DFT results

sX-LDA predicts that the (110) surface plane of tetragonal Pb2Sn2SSe3 [P4mm] (6.0 Å slab) has an IP of 4.5 eV.

DFT (PBEsol) predicts that the (101) surface plane of tetragonal CuInSn [P42/mmc] (7.3 Å slab) has a γ_surf of 0.7 J/m2.

DFT (r2SCAN) predicts that a (10-10) thin film of MoPd5 (~8 Å thick ({11-20} of the parent hexagonal lattice), outermost Pd replaced by Pt) has an E_vac − EF of 5.3 eV.

r2SCAN+D3(BJ)-ATM gives vanadium on the Re site in monoclinic SrReO3 [C2/m] (1 out of 6) a total magnetic moment per cell of 2 μB and a maximum local spin moment of 0.523 μB.

DFT (r2SCAN) predicts that the (100) surface plane of orthorhombic La4RuIr [Cmmm] (9.4 Å slab) has a mean nearest-neighbour distance of 2.699 Å, a slab thickness d between the centres of the outermost atoms of 8.447 Å and a minimum interatomic distance of 2.484 Å.

DFT-LDA gives rhombohedral B2PSb [R3m] (remark: doubtful: it includes the strain energy of another functional's geometry) a ΔHf of 0.1 eV per atom.

AM05 gives C15 TiCo2 [Fd-3m] a density of states within about 0.4 eV of the Fermi energy of 1.429 states/eV per atom.

DFT (r2SCAN) predicts that orthorhombic Ir2CuPd [F222] has a density of 16.79 g cm⁻³, a mean nearest-neighbour distance of 2.680 Å, a mean nearest-neighbour (NN) distance of copper for a coordination number of 12 of 2.686 Å and a mean nearest-neighbour (NN) distance of palladium for a coordination number of 12 of 2.686 Å.

HSEsol predicts that the (111) surface plane of cubic Fe3As [Pm-3m] (4.1 Å slab) has a total magnetic moment per atom of 2.3 μB/atom.

PET-MAD-S 1.6 (machine-learned potential) gives the (010) surface plane of orthorhombic Sc3As2S [Immm] (10.7 Å slab) a γ_surf of 0.7 J/m2.

HLE17 gives the (001) surface plane of pyrite platinum pernitride (4.8 Å slab) (remark: doubtful: the cell's symmetry or starting geometry may have kept it from a lower structure) an EA of 5.7 eV.

GAM gives rhombohedral SrRh2Zn [R-3m] (remark: doubtful: it includes the strain energy of another functional's geometry) a ΔHf of 0.0 eV per atom.